Simulation summary

titanium monosilicide in Cmmm by DFT (PBEsol) => lattice parameter along the a axis 3.623 angstrom, b-axis length 4.117 angstrom, unit-cell parameter c 3.793 angstrom, ρ<sub>calc</sub> 4.458 g/cm^3, average nearest-neighbor distance 2.623 angstrom [lab value: TiSi (Pnma): density = 4.32 g/cm³ (X-ray)]
CeNiSi<sub>2</sub> (cerium nickel silicide) in Cmcm, under biaxial strain of -2% in the (001) plane by DFT (PBE) => lattice parameter along the a axis 4.029 angstrom, b-axis length 15.99 angstrom, unit-cell parameter c 4.116 angstrom, ρ<sub>calc</sub> 6.385 g/cm^3, average nearest-neighbor distance 2.473 angstrom, d<sub>min</sub>(Si–first shell) 2.267 angstrom [lab value: unstrained CeNiSi2 (CeNiSi2 type, Cmcm): density = 6.12 g/cm³ (X-ray density, X-ray diffraction)]
intermetallic Mo<sub>5</sub>Cr<sub>2</sub> in Fmmm by DFT (PBEsol) => lattice parameter along the a axis 3.072 angstrom, b-axis length 4.350 angstrom, unit-cell parameter c 29.88 angstrom, ρ<sub>calc</sub> 9.709 g/cm^3, average nearest-neighbor distance 2.585 angstrom, d<sub>min</sub>(Cr–first shell) 2.552 angstrom
ordered Si<sub>0.5</sub>Ge<sub>0.25</sub>Sn<sub>0.25</sub> in P3m1 by DFT (PBEsol) => lattice parameter along the a axis 4.044 angstrom, unit-cell parameter c 6.745 angstrom, ρ<sub>calc</sub> 4.302 g/cm^3, average nearest-neighbor distance 2.450 angstrom
ordered MgSn<sub>0.25</sub>Ge<sub>0.25</sub>Si<sub>0.5</sub>N<sub>2</sub> in P1, +1.5% axial strain in the [100] direction by DFT (PBE) => lattice parameter along the a axis 5.242 angstrom, b-axis length 5.531 angstrom, unit-cell parameter c 6.638 angstrom, ρ<sub>calc</sub> 3.941 g/cm^3, average nearest-neighbor distance 1.881 angstrom, d<sub>min</sub>(Sn–first shell) 2.036 angstrom
intermetallic Li<sub>2</sub>PdAu in Fm-3m by DFT-LDA => lattice parameter along the a axis 5.910 angstrom, ρ<sub>calc</sub> 10.21 g/cm^3, average nearest-neighbor distance 2.559 angstrom
intermetallic HfVGa<sub>4</sub> in Pmmm by DFT (PBE) => lattice parameter along the a axis 2.858 angstrom, b-axis length 4.061 angstrom, unit-cell parameter c 8.653 angstrom, ρ<sub>calc</sub> 8.405 g/cm^3, average nearest-neighbor distance 2.635 angstrom
ordered Hf<sub>0.25</sub>Zr<sub>0.75</sub>O<sub>2</sub> in Pmm2, under biaxial strain of +0.8% in the (100) plane by DFT (PBE) => lattice parameter along the a axis 3.595 angstrom, b-axis length 7.291 angstrom, unit-cell parameter c 5.320 angstrom, ρ<sub>calc</sub> 6.909 g/cm^3, average nearest-neighbor distance 2.071 angstrom, d<sub>min</sub>(Hf–first shell) 2.063 angstrom
ordered Sc<sub>0.25</sub>In<sub>0.25</sub>Al<sub>0.5</sub>N in Pm, under biaxial strain of +1% in the (100) plane by DFT (PBEsol) => lattice parameter along the a axis 5.076 angstrom, b-axis length 3.324 angstrom, unit-cell parameter c 5.933 angstrom, ρ<sub>calc</sub> 4.474 g/cm^3, average nearest-neighbor distance 1.952 angstrom, d<sub>min</sub>(Sc–first shell) 2.071 angstrom
CrTiHfN3 in P3m1 by DFT (PBE) => lattice parameter along the a axis 3.093 angstrom, unit-cell parameter c 7.275 angstrom, ρ<sub>calc</sub> 8.828 g/cm^3, average nearest-neighbor distance 2.135 angstrom, d<sub>min</sub>(Ti–first shell) 2.143 angstrom, distance from Ti to its farthest first-shell neighbor 2.178 angstrom
FeCoAl2As2 in R-3m by DFT (PBE) => lattice parameter along the a axis 3.849 angstrom, unit-cell parameter c 21.10 angstrom, ρ<sub>calc</sub> 5.862 g/cm^3, average nearest-neighbor distance 2.420 angstrom, d<sub>min</sub>(Co–first shell) 2.403 angstrom, distance from Co to its farthest first-shell neighbor 2.413 angstrom
Ge2SbPO in Cm, -2.25% biaxial strain in the (100) plane by DFT (PBEsol) => lattice parameter along the a axis 6.384 angstrom, b-axis length 10.83 angstrom, unit-cell parameter c 12.18 angstrom, ρ<sub>calc</sub> 4.955 g/cm^3, average nearest-neighbor distance 2.088 angstrom, d<sub>min</sub>(P–first shell) 2.346 angstrom
copper(II) chloride in P2<sub>1</sub>/c by DFT (PBE) (remark: doubtful) => lattice parameter along the a axis 4.107 angstrom
Ca2SnPBr3 in P4/mmm by r2SCAN meta-GGA => lattice parameter along the a axis 5.941 angstrom, unit-cell parameter c 5.867 angstrom, ρ<sub>calc</sub> 3.765 g/cm^3, average nearest-neighbor distance 2.939 angstrom, d<sub>min</sub>(Br–first shell) 2.934 angstrom, distance from Br to its farthest first-shell neighbor 2.971 angstrom
GaAlB2N4 in P3m1, at 4 GPa by rev-vdW-DF2 => lattice parameter along the a axis 2.786 angstrom, unit-cell parameter c 9.469 angstrom, ρ<sub>calc</sub> 4.549 g/cm^3, average nearest-neighbor distance 1.722 angstrom, d<sub>min</sub>(N–first shell) 1.523 angstrom, distance from N to its farthest first-shell neighbor 1.876 angstrom
RuCoNiSi<sub>6</sub> (ruthenium cobalt nickel silicide) in Imm2 by DFT (PBE) => lattice parameter along the a axis 3.812 angstrom, b-axis length 5.595 angstrom, unit-cell parameter c 11.58 angstrom, ρ<sub>calc</sub> 5.205 g/cm^3, average nearest-neighbor distance 2.339 angstrom
Hf<sub>5</sub>ZrN<sub>6</sub> (hafnium zirconium nitride) in P-6m2, pressure: 8 GPa by r2SCAN meta-GGA => lattice parameter along the a axis 3.114 angstrom, unit-cell parameter c 16.14 angstrom, ρ<sub>calc</sub> 13.08 g/cm^3, average nearest-neighbor distance 2.240 angstrom, d<sub>min</sub>(Hf–first shell) 2.232 angstrom, distance from Hf to its farthest first-shell neighbor 2.245 angstrom
intermetallic La<sub>3</sub>Ni<sub>2</sub>Ga<sub>9</sub> in Immm by DFT (PBE) => lattice parameter along the a axis 4.340 angstrom, b-axis length 10.01 angstrom, unit-cell parameter c 12.57 angstrom
ordered MgSn<sub>0.5</sub>Ge<sub>0.5</sub>N<sub>2</sub> in Pc, under biaxial strain of +0.75% in the (100) plane by DFT (PBE) => lattice parameter along the a axis 5.356 angstrom, b-axis length 6.870 angstrom, unit-cell parameter c 5.786 angstrom, ρ<sub>calc</sub> 4.617 g/cm^3, average nearest-neighbor distance 1.988 angstrom, d<sub>min</sub>(Sn–first shell) 2.062 angstrom
TlMn<sub>4</sub>Ni<sub>3</sub>O<sub>12</sub> (thallium manganese nickel oxide) in Im-3 by PBE+U => lattice parameter along the a axis 7.415 angstrom
InAlNSb in Cm, under biaxial strain of +1% in the (010) plane by DFT (PBEsol) => lattice parameter along the a axis 17.21 angstrom, b-axis length 3.200 angstrom, unit-cell parameter c 5.848 angstrom, ρ<sub>calc</sub> 5.821 g/cm^3, average nearest-neighbor distance 2.178 angstrom, d<sub>min</sub>(Al–first shell) 1.848 angstrom
2H-silver gallium oxide by DFT (PBE) => lattice parameter along the a axis 3.034 angstrom, unit-cell parameter c 12.52 angstrom, ρ<sub>calc</sub> 6.972 g/cm^3, average nearest-neighbor distance 2.047 angstrom
BiSbS2 in P3m1, +1.2% biaxial strain in the (0001) plane by PBE+D3(BJ) => lattice parameter along the a axis 4.099 angstrom, unit-cell parameter c 21.37 angstrom, ρ<sub>calc</sub> 6.326 g/cm^3, average nearest-neighbor distance 2.794 angstrom, d<sub>min</sub>(S–first shell) 2.725 angstrom, distance from S to its farthest first-shell neighbor 2.993 angstrom
ordered Hf<sub>0.5</sub>Ti<sub>0.5</sub>O<sub>2</sub> in P2<sub>1</sub>/m, under biaxial strain of +1.2% in the (010) plane by DFT (PBE) => lattice parameter along the a axis 6.164 angstrom, b-axis length 3.613 angstrom, unit-cell parameter c 7.010 angstrom, ρ<sub>calc</sub> 6.653 g/cm^3, average nearest-neighbor distance 1.916 angstrom, d<sub>min</sub>(Ti–first shell) 1.753 angstrom [lab value: unstrained Hf0.5Ti0.5O2 (Pbcn): density = 7.21 g/cm³]